compound, symmetry, theory, net moment [μB per atom]
CsAg2RuBr8, #2, r2SCAN+rVV10, 0.00